According to DD-RSH-CAM, a Cr dopant on an Y site (Cr_Y) in rhombohedral yttrium oxyfluoride in R-3m has a shortest Cr–O separation, defect charge -3 of 2.03 angstrom and a distance of the Cr atom from the lattice site, charge -3 of 0.76 angstrom.
At the DFT-r2SCAN level, a Cr dopant on a Bi site (Cr_Bi) in Aurivillius-phase SBT in Cmc21 shows a shortest Cr–O separation, defect charge +3 of 1.57 angstrom, a distance of the Cr atom from the lattice site, charge +3 of 0.93 angstrom, a shortest Cr–O separation, defect charge 0 of 1.85 angstrom, a distance of the Cr atom from the lattice site, charge 0 of 0.52 angstrom, a shortest Cr–O separation, defect charge -1 of 1.97 angstrom and a distance of the Cr atom from the lattice site, charge -1 of 0.95 angstrom.